Simulation summary

[scalar-relativistic r2SCAN] isolated system of one neutral chlorine atom and one neutral niobium atom, lowest electronic state found, the interaction energy over the bare nuclei's repulsion (remark: not checked against measurements): screening function at r = 0.25 Å = 0.190, screening function at r = 0.3 Å = 0.149, screening function at r = 0.35 Å = 0.121, screening function at r = 0.4 Å = 0.0986, screening function at r = 0.45 Å = 0.0789, screening function at r = 0.5 Å = 0.0640
[scalar-relativistic r2SCAN] isolated system of one neutral rhodium atom and one neutral cadmium atom, lowest electronic state found, spin-unrestricted (remark: spin-contaminated, so the true ground state's may differ): Nα − Nβ at R = 1 Å = 1, Nα − Nβ at R = 1.1 Å = 1, Nα − Nβ at R = 1.2 Å = 1, Nα − Nβ at R = 2.4 Å = 1
[HSE06] O vacancy near an interface of the HfO2/SiO2/Si(110) stack, 1.6 Å into the amorphous SiO2 from interface 2, the first interface of SiO2 with HfO2, at a site bonded to 2 Si (remark: one site in one model; one charge is only metastable; not converged with the cell's size; this method missed its lab check; includes rebonding): mass-weighted atomic displacement on charge capture or emission, ΔQ (+2/0) = 22.0 amu^½ Å
[HSE06] wurtzite-structure GaN containing 12.5 at.% lithium and 12.5 at.% tantalum relative to total cations, stress-free, one quasi-random Ga36Li6Ta6N48 cell, single domain (remark: the same calculation in r2SCAN+rVV10 missed its lab check; functionals disagree widely): piezoelectric coefficient d33 = -0.9 pm/V, clamped-film piezoelectric coefficient d33,f along c = -1.75 pm/V
[B2GP-PLYP-D3(BJ)//ωB97X-D3(BJ)] the gas-phase dissociation Hf(NEtMe) → Hf + NEtMe (remark: not checked against measurements; an atom's spin-orbit lowering may be too small): bond cleavage energy at 0 K = 4.00 eV
[LAK on r2SCAN geometries] In-Ga-Zn oxide (amorphous, 2:3:1 metal atomic ratio), Ga atom (with a share of the trapped electrons; neighbours O at 1.86, 1.91 and 1.92 Å; nearest metal Ga at 2.40 Å; 3.16 Å from the defect) at interstitial H (charge -1; as a hydroxyl; nearest metals Zn at 2.5 Å, Ga at 2.5 Å, Ga at 2.6 Å, Ga at 2.8 Å and Ga at 3.2 Å) (remark: such values missed their lab check; a learned potential made the glass; metals trap two of the electrons, and in HSE06 such forms are almost never as stable as charge +1): ⁷¹Ga NMR quadrupolar coupling parameter C_Q = -27.6 MHz, EFG tensor asymmetry = 0.16
[HISS] β-Si3N4 (P63/m), As on Si's site, net spin 1 μB at charge 0 and 0 μB at charge -1, in a metastable form at charge -1 (remark: one charge is never the lowest (negative U); one vibration describes it poorly; from an extrapolated curve; such barriers missed their lab check, and real ones can be far lower): classical barrier to hole trapping by the defect in charge state -1, from configuration-coordinate curves = 2.07 eV
[transition-state theory on optB88-vdW//r2SCAN+rVV10] clean cobalt (0001) surface, MoCl5 adsorbed on a full inhibitor layer of aniline (bound by aniline → C6H6N* + ½ H2; 2.0 per nm²), 1.47 nm² cell, gas at 10 Pa (remark: not checked against measurements; the inhibitors move aside, over an unknown barrier; with estimated vibrations): log10 of the equilibrium fractional coverage by the intact molecule at 400 °C, ignoring reactions = 0.0
[optB88-vdW//rev-vdW-DF2] Al(N(CH3)2)3 adsorbed on Al/Ir-terminated IrAl(110) (remark: the same calculation in rev-vdW-DF2 missed its lab check on binding energies): free energy of adsorption with harmonic vibrational contributions at 200 °C and 10 Pa = -1.62 eV, free energy of adsorption with harmonic vibrational contributions at 300 °C and 10 Pa = -1.31 eV, free energy of adsorption with harmonic vibrational contributions at 400 °C and 10 Pa = -1.01 eV
[scalar-relativistic r2SCAN] isolated system of one neutral lithium atom and one neutral selenium atom, lowest electronic state found, relative to the separate atoms (remark: not checked against measurements): two-body interaction energy at 1.4 Å separation = 3.507 eV, two-body interaction energy at 1.5 Å separation = 1.494 eV, two-body interaction energy at 1.6 Å separation = 0.086 eV, two-body interaction energy at 1.8 Å separation = -1.678 eV, two-body interaction energy at 2 Å separation = -2.645 eV
[r²SCAN] C (Fd-3m, no. 227), 60° perfect dislocation, Burgers vector 1/2⟨110⟩, line along ⟨110⟩, glide plane (111), core structure: glide set, with a 5/7 ring and its core atoms paired along the line, dipole array with cores 12 Å apart (remark: not checked against measurements): core energy for a core radius of one Burgers vector = 1.165 eV/Å, line energy of the dislocation, sum of core energy and elastic strain energy = 3.746 eV/Å, prelogarithmic energy factor = 1.817 eV/Å, dislocation excess volume per unit length = 2.1 Å³/Å
[r²SCAN] cubic InAs (F-43m, no. 216), In-site Zn (Zn_In), charge -1 (remark: the host's gap nearly or wholly closes in this functional): harmonic zinc–arsenic stretch constant for the 4 closest arsenic atoms = 3.6 eV/Å²
[PBE0-D3(BJ)//ωB97X-D3(BJ)] the reactant complex of the gas-phase ligand exchange GaF3 + Al(CH3)2Cl → GaClF2 + Al(CH3)2F, singlet (remark: not checked against measurements): ΔH(298 K) relative to separated reactants = -176.2 kJ/mol
[DD-r2SCAN] 4H-SiC (P63mc), P on Si's site next to interstitial H, on the hexagonal site of Si, net spin 1 μB at charge +1 and 0 μB at charge 0, in a metastable form at charge +1 (remark: one charge is never the lowest (negative U); such barriers missed their lab check, and real ones can be far lower): electron capture barrier Eb (classical, CCD, initial charge state q = +1) = 2.30 eV, nonradiative electron capture barrier in the Marcus approximation, charge state +1 before capture = 1.12 eV, classical barrier to hole trapping by the defect in charge state 0, from configuration-coordinate curves = 0.00 eV, ΔEb for h⁺ capture (Marcus), initial charge state 0 = 0.00 eV
[rev-vdW-DF2] CH3CHCH/t-MoSi2(112) (Si-terminated) (remark: this method missed its lab check): formation energy ΔEf with respect to gaseous CH4 and H2 = 2.16 eV
[spin-polarized r2SCAN+rVV10 on geometries relaxed without spin] tetragonal P4mm KNbO3(001) ferroelectric capacitor with Ag(001) electrodes under short-circuit boundary conditions, 16 cation planes thick, ending in NbO2 below and KO above, fcc Ag strained to fit the film, abrupt single-domain model, polarized toward the top interface (remark: the same calculation in HSE06 missed its lab check; sensitive to the k-mesh; carriers spilled into the film in r2SCAN+rVV10, so barriers and fields reflect a pinned band edge, not the interface): Φn (P pointing away from the interface) = -0.60 eV, EC − EF at the interface that the polarisation points towards = 0.64 eV, Schottky barrier for holes ΦBp (P away from the contact) = 2.59 eV, depth of the valence-band maximum below the electrode Fermi level (P toward the interface) = 1.35 eV
[PBE0-D3(BJ)//ωB97X-D3(BJ)] the gas-phase dissociative electron attachment e⁻ + HfCp(NMe2)2 → Hf(NMe2)2⁻ + Cp (remark: not checked against measurements): thermochemical threshold at 0 K = 4.16 eV
[HSE06 on r2SCAN+rVV10 geometries] antipolar orthorhombic (Pbca) HfO2 with Co on 3.12% of the cation sites and compensating vacancies on 1.56% of the O sites, stress-free, one quasi-random Hf31CoO63 cell (remark: not checked against measurements): energy difference from the polar Pca2_1 phase, E − E(Pca2_1) = -10.4 meV per formula unit
[PBE0-D3(BJ)/SMD//B3LYP-D4] aqueous cleavage of the As-O bond of As(OH)2-OAs(OH)2 (a cluster model of the native oxide of a III-V compound of As) by water, 3 further explicit waters, in pure water, associative path (remark: this method missed its lab check): ΔG‡(25 °C, largest rise from reactants or any earlier minimum) = 78.4 kJ/mol, lg(k/s⁻¹) per bond from Eyring theory in pure H2O at 25 °C = -0.9
[PBE0-D3(BJ)//ωB97X-D3(BJ)] gas-phase dissociative electron attachment e⁻ + HfCpH → HfCp + H⁻ (remark: not checked against measurements; a ground state's spin is unsure; a structure keeps a stray imaginary mode): thermochemical threshold at 0 K = 2.42 eV
[HSE06] β-Ga2O3, complex formed by O-site C and O-site F (C_O–F_O), charge 0, spin 1/2, on the O site with 3 Ga at a mean 1.91 Å and the O site with 3 Ga at a mean 1.87 Å, about C1 symmetry, nucleus: O with 3 Ga at 1.80 to 1.98 Å, 2.89 Å from the atom with the most spin (remark: this charge is never the stable one): a_iso(¹⁷O) = -20.1 MHz, ¹⁷O anisotropic hfi parameter (A∥ − a)/2 = -5.27 MHz, nuclear quadrupole coupling constant of ¹⁷O = 6.78 MHz, asymmetry parameter of the electric-field-gradient (EFG) tensor = 0.10, Voronoi spin population of the atom = 0.037 electrons, spin-up minus spin-down s occupation in the atom's PAW sphere = 0.002 electrons
[r2SCAN+rVV10] freestanding (111)-oriented film of cubic HfO2 (P-43m, 5 cation layers thick), at -4.5% biaxial strain, bare, held to its symmetry (remark: not checked against measurements; keeps its phase only while its symmetry is held): specific surface energy (mean of both faces, relative to the equally strained crystal) = 1.1 J m-2, total energy referenced to the zero-strain bulk monoclinic phase (space group P21/c) = 525.4 meV per cation, E − E_min (E_min: lowest energy found for this film) = 50 meV per cation, E_vac(P+ face) − E_vac(P− face) = 0.37 eV
[RPBE//rev-vdW-DF2] the reaction CHCCCHO* → CCCHO* + CH* on Mo(110): transition-state energy relative to the adsorbed reactant = 0.72 eV
[HSE06 on r2SCAN geometries] Ga-Zn-O in the amorphous phase (Ga:Zn at. ratio 5:1), Zn atom (neighbours O at 1.91, 2.00, 2.06, 2.16 and 2.34 Å; nearest metal Ga at 2.81 Å; 6.13 Å from the defect) at an O vacancy holding one H (charge 0; as H on metal; the missing O was bonded to 3 Ga; nearest metals Ga at 1.8 Å, Ga at 1.9 Å, Ga at 2.3 Å, Ga at 2.9 Å and Ga at 3.3 Å) (remark: a learned potential made the glass; this form is never the stable one in HSE06): s-like net spin within the atom's PAW radius = 0.007 electrons, on-site p spin magnetisation within the PAW radius = 0.004 electrons, local d spin magnetization in the PAW sphere = 0.002 electrons